{"compound": "α-cristobalite SiO2(101) surface with 4.9 single silanol groups/nm²", "system": "reaction In-O-H* + InMe3 → In-O-InMe2* + CH4 (next cycle's ligand exchange; following O-H* + InMe3 → O-InMe2* + CH4 and then O-InMe2* + H2O → O-InMe(OH)* + CH4 and then O-InMe(OH)* + H2O → O-In(OH)2* + CH4; the grafted In is bonded to one O and one OH of the surface), slab area 1.63 nm² per cell", "method": "RPBE//r2SCAN+rVV10", "remark": "not checked against measurements; the reference surface relaxed to a lower form; the starting fragment isn't quite the equation's", "E_ads before reaction (negative = bound) [eV]": 0.16}
{"compound": "H-terminated Si(100)-(2×1) (one H per dimer atom)", "system": "etch step (*Si)2(*SiH)Si• + IF5(g) → (*Si)2(*SiH)SiF + IF4(g) (the dangling bond taking F from IF5), supercell cross-section 1.18 nm²", "method": "rev-vdW-DF2//r2SCAN+rVV10", "remark": "not checked against measurements", "E_ads of the reactant (negative if bound) [eV]": -0.33}
{"compound": "Ge(111) surface covered with adsorbed hydrogen", "system": "reaction GeH3SiH3(g) + H* → GeH3* + SiH4(g) (exchange with a surface group; the molecule's Ge atom gives one of its own H atoms to the leaving group, and takes the surface's) at a surface Ge atom, periodic surface cell, 1.25 nm²", "method": "ωB97M-V//r2SCAN+rVV10", "remark": "not checked against measurements", "reactant adsorption energy (negative if bound) [eV]": -0.28, "reaction energy from separated reactants to separated products [eV]": -0.47, "energy of the adsorbed products relative to the separated reactants, before desorption [eV]": -0.64, "E_des of the gaseous product [eV]": 0.17}